Q: What does r2SCAN give for the interstitial O2 molecule in InGaZnO4 (amorphous, low density, 5.53 g/cm³) (net charge 0, triplet molecular O2, not bound to a metal through either O) (remark: a learned potential made the glass)?
A: The r(O–O) is 1.205 angstrom, the highest harmonic frequency from a partial Hessian of the defect atoms only is 1598 cm⁻¹ and the mean QTAIM charge of those O atoms is -0.03 e.